Q: What does r2SCAN give for the beryllium zinc sulfide Be$_2$Zn$_3$S$_5$ (R3m, no. 160)?
A: The average electron effective mass is 0.42 m_e.

Task: estimate the HSE06+D3 result for the gallium aluminum selenide GaAl$_2$Se$_3$ (C2/m, no. 12) (in the unit cell of GaAl$_2$Te$_3$).
Answer: computed energy gap 1.89 eV

Task: estimate the HSE06 result for CdIn$_2$SiO$_6$ (R3, no. 146) (R3-type order, 65% pairs of dissimilar atoms).
Answer: computed energy gap 3.06 eV

Task: estimate the PBEsol result for ScNb4Fe5 (P4/mmm) (+2.4% uniaxial strain along [100]).
Answer: lattice constant c 15.14 Å, density ρ 8.208 g/cm³, nearest-neighbor distance averaged over all atoms 2.613 Å, shortest bond length from Nb to its first coordination sphere 2.565 Å, d$_{max}$ from Nb to its first coordination shell 2.635 Å and strain averaged over the two transverse directions -0.779 %

Q: What does HSE06 give for W5Co (Cmmm) (-0.75% uniaxial strain along [100])?
A: The average DOS within approximately ±0.2 eV of the Fermi level is 0.376 states/eV per atom, the spin polarization near the Fermi level is 17.99 % and the largest on-site spin moment is 2.072 Bohr magnetons.

Q: What does HSE06 give for BaSrLaTaO$_6$ (Cm, no. 8) (-3% axial strain in the [001] direction)?
A: The unit-cell parameter a is 10.31 Å, the unit-cell edge length b is 6.121 Å, the lattice constant c is 5.894 Å, the density ρ is 6.875 g/cm³, the nearest-neighbor distance averaged over all atoms is 2.138 Å and the shortest bond length from La to its first coordination sphere is 2.346 Å.

Q: What does MACE-MPA-0 (machine-learned potential) give for InGaAl10N10As2 (P1) (+3% uniaxial strain parallel to [100])?
A: The mean atomic volume is 12.9 A^3/atom.

Task: estimate the r2SCAN+rVV10 result for Sn2GeZnS4 (Pm, #6).
Answer: hole effective mass m$_h$* harmonically averaged over directions 0.593 m_e

Task: estimate the PBEsol result for W3Se4 (P63/m).
Answer: C$_{44}$ 68.21 GPa, isotropic Poisson ratio (VRH) 0.254, polycrystalline longitudinal sound velocity 3.653 km/s, v$_t$ (polycrystal) 2.099 km/s and Debye temperature Θ$_D$ from the average sound velocity 256.8 K

Q: What does MS-PBEl give for the rhenium cobalt germanide ReCoGe (P$\bar{6}$2m, no. 189) (in the unit cell of MnCoGe)?
A: The average DOS within approximately ±0.2 eV of the Fermi level is 0.785 states/eV per atom, the spin polarization near the Fermi level is -3.93 % and the largest on-site spin moment is 0.773 Bohr magnetons.

Q: What does EAM (force field) give for intermetallic Co$_2$Ag$_3$Ni$_3$ (Amm2, no. 38)?
A: The B$_0$ is 133 GPa.

Q: What does PBEsol+DMFT give for the chromium manganese iodide CrMn$_2$I$_6$ (C2/m, no. 12) ((001) in-plane biaxial strain of -0.5%)?
A: The computed energy gap is 1.13 eV.